Calculations on Zn7S4Se3 (R3m) (R3m order with 43% unlike pairs) with r2SCAN meta-GGA yield an enthalpy of formation of -0.91 eV per atom.
With DFT (PBEsol), we obtain for the iron nickel selenide FeNiSe₂ (P3̄m1) a DOS near EF (about ±0.2 eV) of 1.063 states/eV per atom and a mean Fermi speed of 2.590 10⁵ m/s.
Calculations on the Ni-Ag-In compound NiAgIn₂ (C2/m) with DFT (PBEsol) yield a ρ_calc of 8.527 g/cc, an average distance from each atom to its closest neighbor of 2.647 Å, an a-axis length of 10.74 Å, a unit-cell parameter b of 8.968 Å, a c-axis lattice parameter of 5.448 Å and a conventional-cell β of 118.0 deg.
With r2SCAN meta-GGA, we obtain for the lead tin germanide Pb₂SnGe (P4̄m2) (-3% strain along [110], no Poisson relaxation) a DOS near EF (about ±0.2 eV) of 0.159 states/eV per atom, a mean Fermi speed of 6.683 10⁵ m/s, an E_strained − E_unstrained of 5.617 meV atom⁻¹ and a stress along the uniaxial loading direction (positive for tension) of -1.663 GPa.